{"formula": "IrPt", "sg": "P4/mmm", "xc": "DFT (PBE)", "remark": "doubtful", "ΔH_mix from the Fm3̄m end members Pt and Ir [meV/atom]": 111.0}